DFT results

Within r²SCAN+rVV10, BeSnN2 in Pmc21, #26 is found to have a net magnetic moment of 0.00 μB per atom.